DFT results

According to r2SCAN+U, Cu2NiF8 (C2) has a formation energy of -1.79 eV/atom.

At the HSE06 level, HgGaTeI3 (No. 1) shows a calculated least direct gap of 2.06 eV and a calculated band gap with spin-orbit coupling of 1.91 eV.